Calculated properties

Compound  Symmetry  Functional  Remark  Result
ordered SrSe$_{0.5}$Te$_{0.5}$  No. 166  DFT-r2SCAN  without LO-TO splitting  top zone-centre optical mode 157 cm⁻¹
CuBa$_4$LiC$_2$O$_{10}$  No. 121  DFT-r2SCAN  -  mean atomic volume 14.1 Å³ per atom
Al$_5$P$_2$AsN$_2$  No. 119  HISS  -  average electron effective mass 0.34 m_0
PtNb  No. 123  DFT-r2SCAN  -  formation energy per atom -0.72 eV/atom